With optB86b-vdW, we obtain for Zr$_{2}$Ti$_{3}$VC$_{6}$ in #123 (remark: doubtful: it includes the strain energy of another functional's geometry) a formation energy of -0.8 eV per atom.

Calculations on Sc$_{3}$MnIn$_{2}$ in #123 with DFT (PBEsol) yield a softest optical mode frequency at q = 0 (negative if unstable) of 77.18 1/cm.

Calculations on GaSeCl in #11 with PET-OMat-S+D3(BJ) (machine-learned potential) (remark: without LO-TO splitting) yield a highest optical phonon frequency at Γ of 406 1/cm.

With HSE06+D3, we obtain for bismuthinite (Bi2S3) in Pnma (remark: doubtful: the k-points may have missed a band edge, or a crossing of bands) a computed direct gap E$_{g}$,dir of 2.144 eV. Measurements on Bi2S3 (Pnma) find a smallest direct gap of 1.7 eV (electrodeposited film).

Calculations on strontium disilicide in #194 with WC yield an electronic density of states near the Fermi level (within about 0.2 eV) of 0.287 states/eV per atom.

With rSCAN, we obtain for MnTiNbAu in P4mm a total magnetic moment per atom of 0.7 μ_B/atom.

With LC-ωPBE, we obtain for C$_{5}$N$_{4}$ in #161 (pressurized to 1.5 GPa) a computed direct gap E$_{g}$,dir of 13.29 eV.

Calculations on BaLuTe$_{2}$ in #166 (constrained to the BaLaTe$_{2}$ lattice) with r2SCAN meta-GGA yield a ⟨d$_{NN}$⟩ of 3.280 Å and a mean distance between the lutetium site and the 6 closest atoms of 3.176 Å.